## polar orthorhombic (Pca21) HfO2 with La on 12.5% of the cation sites and F on 6.25% of the anion sites, stress-free, one quasi-random Hf28La4O60F4 cell, uniform polarization reversal with the polar and spacer layers swapping roles
DFT-LDA results
remark: the same calculation in r2SCAN+rVV10 missed its lab check; another path to the same state is lower; real films switch at far lower fields
intrinsic coercive field from the path's steepest slope (forward): 19.3 MV/cm
intrinsic coercive field from the path's steepest slope (backward): 15.1 MV/cm

## amorphous oxide with a metal composition of In:Ga:Zn = 1:3:2, Ga atom (bonded to 4 O; 3.42 Å from the defect) at an O vacancy (charge 0; the missing O was bonded to 1 In, 1 Ga and 2 Zn; nearest metals Ga at 1.4 Å, Zn at 1.4 Å, In at 2.5 Å, Zn at 2.7 Å and Zn at 3.4 Å)
LAK on r2SCAN geometries results
remark: such values missed their lab check; a learned potential made the glass
quadrupole coupling C_Q of ⁷¹Ga: 13.9 MHz

## Mo (No. 229), substitutional Zr (Mo site) at the mixed-character 1/2⟨111⟩ dislocation with 71° between line and Burgers vector, 1/2⟨111⟩(110) slip system, dislocation line along ⟨111⟩, one defect every 8.1 Å along the dislocation
r2SCAN on PBEsol geometries results
remark: this method missed its lab check in other metals
binding energy to the dislocation (positive if they attract): 0.83 eV

## a-InGaZnO₄, O atom (bonded to 1 In and 2 Ga; 2.31 Å from the defect) at an O vacancy (charge +2; the missing O was bonded to 1 In, 1 Ga and 1 Zn; nearest metals Zn at 2.0 Å, Ga at 2.3 Å, In at 2.5 Å, Ga at 3.1 Å and Ga at 3.3 Å)
r2SCAN meta-GGA results
remark: such values missed their lab check; a learned potential made the glass
quadrupole coupling C_Q of ¹⁷O: 5.88 MHz
field-gradient asymmetry η: 0.16

## H₃NSO₃(aq) ⇌ H⁺(aq) + H₂NSO₃⁻(aq), ligand, in any protonation state: sulfamate
PBE0-D3(BJ)/SMD//B3LYP-D4 with 12 explicit outer waters results
remark: the method's mean absolute error on like measurements is 1.6 log units
pKa at 25 °C: 1.1

## one Cr atom on free-standing pristine graphene
rev-vdW-DF2 on r2SCAN+rVV10 geometries results
remark: not checked against measurements; assumes that the spin changes freely
barrier to pass through the sheet from where it lands: 7.14 eV

## gas-phase dissociative electron attachment e⁻ + InMe2(CF3) → InMe2⁻ + CF3
CCSD(T)//ωB97X-D3(BJ) results
remark: not checked against measurements
thermochemical threshold energy at 0 K: 1.53 eV

## reaction of adsorbed WBr₅ with adsorbed BH₂ to form adsorbed WBr₄ and BH₂Br on W(110)
rev-vdW-DF2 results
remark: this method missed its lab check; only an estimate, as no saddle converged
activation barrier from the separately adsorbed reactants: 0.20 eV

## lone rhodium adatom at an A step on Rh(111) whose edge has aluminum in every second site
transition-state theory on r2SCAN+rVV10 with PBEsol's prefactor results
remark: this method missed its lab check on barriers; the slab's magnetism may be an artefact; the added element's arrangement is assumed; only a scale, as the barrier is under 3 kT
rate per path of hopping on the terrace (400 °C): 1.9e+11 s⁻¹

## a-Ga₂O₃, O atom (bonded to 3 Ga; 2.76 Å from the defect) at an O vacancy holding one H (charge +1; as H on metal; the missing O was bonded to 3 Ga; nearest metals Ga at 1.7 Å, Ga at 1.9 Å, Ga at 2.1 Å, Ga at 3.3 Å and Ga at 3.4 Å)
r2SCAN meta-GGA results
remark: such values missed their lab check; a learned potential made the glass
quadrupole coupling C_Q of ¹⁷O: 5.91 MHz
field-gradient asymmetry η: 0.38

## gaseous C3F3⁺, cation of: trifluoropropargyl radical
ωB97M-V//ωB97X-D3(BJ) results
ground-state spin multiplicity: 1

## SiH₂N(C(CH₃)(NCH(CH₃)₂))(CH(CH₃)₂) on a NiSi(111) surface with Ni and Si atoms in its terminating layer
rev-vdW-DF2 results
net Bader charge on the adsorbate: -0.13 e
work function change on adsorption (one adsorbate per 1.54 nm²): -1.19 eV
highest harmonic wavenumber of the adsorbate: 3122 cm-1

## gaseous InMe(vinyl), name: methyl(vinyl)indium
binary-encounter-Bethe (BEB) theory on Hartree-Fock orbitals with an ωB97M-V threshold results
remark: not checked against measurements
total electron-impact ionization cross section at 50 eV: 11.9 Å²
total electron-impact ionization cross section at 70 eV: 12.4 Å²
total electron-impact ionization cross section at 100 eV: 12.0 Å²
total electron-impact ionization cross section at 200 eV: 9.52 Å²
total electron-impact ionization cross section at 500 eV: 5.68 Å²
total electron-impact ionization cross section at 1000 eV: 3.48 Å²

## gaseous CH⁻, triplet, anion of: methylidyne
r2SCAN-D4//ωB97X-D3(BJ) results
remark: the singlet is spin-contaminated, so the true gap is probably about twice this
electronic energy of the singlet relative to the triplet: 0.26 eV

## Al(CH₃CH(CH₂)CH₃)2I adsorbed on the Al/Sc-terminated Al₃Sc(111) surface
detailed balance with unit sticking on optB88-vdW//rev-vdW-DF2 results
remark: the same calculation in rev-vdW-DF2 missed its lab check on binding energies; an adsorbate has partly split; some starts fell apart, so it may be short-lived
log10 of the desorption rate constant in s⁻¹ (200 °C): -3.3
log10 of the desorption rate constant in s⁻¹ (300 °C): 0.6
log10 of the desorption rate constant in s⁻¹ (400 °C): 3.2

## amorphous In-Zn oxide (In:Zn = 1:1), Zn atom (bonded to 4 O; 3.38 Å from the defect) at an O vacancy holding one H (charge +1; as H on metal; the missing O was bonded to 1 In and 3 Zn; nearest metals Zn at 1.9 Å, In at 1.9 Å, Zn at 2.1 Å, Zn at 2.6 Å and Zn at 3.3 Å)
LAK on r2SCAN geometries results
remark: such values missed their lab check; a learned potential made the glass
quadrupole coupling C_Q of ⁶⁷Zn: -9.8 MHz

## gas-phase reaction TeH(NCO) → TeH + NCO
ωB97M-V//PBE0-D3(BJ) results
remark: not checked against measurements; spin-orbit coupling is treated only roughly
bond dissociation enthalpy at 298 K: 231.7 kJ/mol
Gibbs energy of reaction at 298 K and 1 bar: 193 kJ/mol
Gibbs energy of reaction at 500 K and 1 bar: 165 kJ/mol
Gibbs energy of reaction at 700 K and 1 bar: 138 kJ/mol

## a-Al₂O₃ with an OH site density of 7.2 sites/nm², reaction OH* + PhPO3H2 → C6H6O3P* + H2O (PhPO3H2 = phenylphosphonic acid), supercell area 1.11 nm², p_gas = 10 Pa
transition-state theory on r2SCAN+rVV10 results
remark: this method missed its lab check on sticking probabilities; includes a surface proton's move; one patch of a glass that a learned potential made; the slab has a lower form; with estimated vibrations
log10 of the net rate per site in s⁻¹, ignoring competing reactions (150 °C): 3.4
log10 of the net rate per site in s⁻¹, ignoring competing reactions (250 °C): 4.3
log10 of the net rate per site in s⁻¹, ignoring competing reactions (350 °C): 4.2
log10 of the net rate per site in s⁻¹, ignoring competing reactions (450 °C): 4.2

## fcc Cu(001) / Al-terminated L12 Al3Sc(001) junction, stacking from bottom to top, 13:5 coincidence cell, strain ≤ 0.1%, close-packed rows rotated by 15° from one crystal to the next
PBEsol + Landauer transport results
remark: the same calculation in r2SCAN missed its lab check on sharp joins of pure metals; an idealized interface
specific resistance: 1.69 fΩ m²
mean electron reflection probability (incident from the lower Cu): 69.9 %
mean electron reflection probability (incident from the upper Al3Sc): 42.7 %
Landauer conductance per area: 0.3324 ×10¹⁵ S/m²

## wz-AlN:Zn,Ti with 25% Zn and 25% Ti as percentages of all cation sites, zero stress, one Al₂₄Zn₁₂Ti₁₂N₄₈ special quasirandom structure (SQS)
r2SCAN+rVV10 results
mean Born effective charge of N (perpendicular to c): -2.74 e
mean Born effective charge of N (along c): -2.90 e

## subsurface oxygen occupying an interstitial position in Si-terminated CoSi₂(111), O adlayer at 4.0 at./nm² (2 at./cell), most weakly held atom buried at its energetically preferred site 2.58–5.16 Å down, rest of the layer still on the surface
BEEF-vdW on rescaled rev-vdW-DF2 geometries results
remark: the same calculation in rev-vdW-DF2 missed its lab check on pure metals; the thin clean slab is slightly more stable with its upper planes slid; a whole plane shifted sideways, so it may depend on the slab's size
energy relative to O on the surface: 1.51 eV

## the gas-phase silylation Al(CH3)3 + Si2H6 → Al(SiH3)(CH3)2 + SiH3CH3
transition-state theory with Eckart tunneling on CCSD(T)//ωB97X-D3(BJ) results
remark: not checked against measurements
log10 of the rate constant in cm³ molecule⁻¹ s⁻¹ (100 °C, high-pressure limit): -34.7
log10 of the rate constant in cm³ molecule⁻¹ s⁻¹ (200 °C, high-pressure limit): -30.5
log10 of the rate constant in cm³ molecule⁻¹ s⁻¹ (300 °C, high-pressure limit): -27.7
log10 of the rate constant in cm³ molecule⁻¹ s⁻¹ (400 °C, high-pressure limit): -25.7

## a-SiO₂ terminated by OH at an areal density of 4.1 nm⁻², band of the bend of OH bonded to Si (the 2nd highest in wavenumber of 3 such; one mode per cell) at the reacting site before the step O-H* + SiH3(NiPr2) → O-SiH3* + HNiPr2, slab model with a cell area of 1.5 nm²
rev-vdW-DF2 results
remark: such values missed their lab check in r2SCAN+rVV10; one small patch, and a learned potential made the glass
harmonic wavenumber: 913 cm-1

## gaseous ZrCl(OMe), name: chloro(methoxo)zirconium
PBE0-D3(BJ)//ωB97X-D3(BJ) results
remark: not checked against measurements
anion vertical detachment energy: 0.93 eV

## a Si dangling bond (backed by two C and one N) near the interface of nitrided SiO2 on 4H-SiC(11-20), 0.6 Å into the 4H-SiC from interface 2, total charge 0, reaction: Si-H + H2O → Si-OH + H2
HISS + transition-state theory with a kT/h prefactor results
remark: one path at one site in one model; an end point may not be fully relaxed; not checked against measurements
log10 of the zero-point-corrected forward rate per second (at 125 °C): 5.5
log10 of the zero-point-corrected forward rate per second (at 400 °C): 8.8
log10 of the zero-point-corrected reverse rate per second (at 125 °C): -21.2
log10 of the zero-point-corrected reverse rate per second (at 400 °C): -7.0

## a 6-atom Mg cluster on Si(111), with one H on each top Si atom, lowest form found, unreacted with the surface
r2SCAN+rVV10 results
remark: this method missed its lab check; a larger cell may hold a lower, longer shape; rests on an intact structure that is metastable against reacting with the surface
energy to detach one atom as an isolated adatom: 0.75 eV
energy to split into adsorbed clusters of 4 and 2 atoms: 1.07 eV

## aqueous Sn–N bond cleavage by H2O in Sn(OH)₃-NHSn(OH)₃ (oxidized Sn nitride surface cluster), neat H₂O, hydrolytic route, 3 added explicit H₂O
PBE0-D3(BJ)/SMD//B3LYP-D4 results
remark: this method missed its lab check; the metal has fewer neighbors than in many solids, so may react far more easily than its film; the metal may hold too few waters; ωB97M-V's barriers on metals are below measured ones; forms with a further bridge, which can be much lower, were left out
Gibbs energy barrier at 25 °C (largest rise from the reactants or any minimum reached first): 51.5 kJ/mol
log10 of the Eyring rate per bond in s⁻¹ (25 °C, in pure water): 3.8

## amorphous In-Ga-Zn oxide (In:Ga:Zn = 1:1:2), Zn atom (bonded to 4 O at 1.90 to 2.26 Å), defect-free, quenched sample 4
LAK on r2SCAN geometries results
remark: such values missed their lab check; a learned potential made the glass
quadrupole coupling C_Q of ⁶⁷Zn: 38.2 MHz

## CoSi (P213), randomly placed interstitial C atoms, 6.2 per 100 lattice sites, atoms at rest, averaged over directions
r2SCAN + Kubo-Greenwood on PBEsol geometries results
remark: not checked against measurements; unreliable and perhaps mostly an artifact, as the method gives even the perfect crystal a sizable resistivity; the host has few or slow carriers, so it may be off severalfold; the interstitials may not be on their most stable site; another site could change it twofold or more; a cell changed shape, which a film might not allow; not fully relaxed
residual resistivity: 385 μΩ cm
residual resistivity per defect concentration: 62 μΩ cm per % of sites

## non-polar orthorhombic (Pbcn) HfO2 with Ca on 3.12% of the cation sites and compensating vacancies on 1.56% of the O sites, clamped to the polar phase's (001) plane at -3% biaxial strain, in its own lowest orientation, one quasi-random Hf31CaO63 cell
r2SCAN+rVV10 results
effective coordination number of Ca: 5.0
mean bond length of Ca: 2.250 Å
effective coordination number of Hf: 5.7
mean bond length of Hf: 2.064 Å
effective coordination number of O: 2.9
mean bond length of O: 2.067 Å

## zinc-blende SiC, interstitial Au atom, charge state +1
r2SCAN + T-matrix results
remark: not checked against measurements; the defect's scattering is probably a little low; a weak resonance can come from the cell's size
resonant phonon-scattering frequency: 2.2 THz

## NiSi₂ (No. 225), suspended (111)-oriented film, 1.55 nm in thickness,, 15-atomic-layer slab, Si-terminated on both sides, unrelaxed spacing of 0.78 Å to the subsurface Ni layer
r2SCAN meta-GGA results
density of states at the Fermi level: 0.270 states/(eV atom)